Computed values

At the PBEsol level, RbBiTi2O6 in R3 shows a formation energy per atom of -2.4 eV per atom. At the the Bethe-Salpeter equation (on r²SCAN's bands) level, Cl3CsZn in Amm2 (gap: HSE06) shows a lowest singlet exciton binding energy from the Bethe–Salpeter equation of 0.738 eV, an E(first bright exciton) − E(S_1) of 0.000 meV, a total oscillator strength of the lowest bright exciton of 0.74 per nm³, a lowest bright exciton oscillator strength for optimally polarised light of 2.2 per nm³ and an energy of the lowest singlet exciton relative to the lowest triplet of 265.0 meV.